Simulation summary

Calculations on orthorhombic NiPt2Pd3Fe2 (space group Amm2) (-4.5% strain applied along the [010] axis) with EAM (force field) yield an average volume per atom of 13.3 Å^3/atom.
Calculations on rhombohedral Ni6Se (space group R-3m) with SevenNet-0 (machine-learned potential) yield an average volume per atom of 11.4 Å^3/atom.